Calculated properties

| Formula | System | Theory | Mean bond length d_S–Ge from the defect S to its 4 nearest Ge atoms (64-atom host supercell, 1×1×1 k-mesh) [Å] |
|---|---|---|---|
| diamond-cubic Ge | substitutional S dopant (SGe), at the experimental lattice parameter, q = +2, point group Td | HSE06 | 2.519 |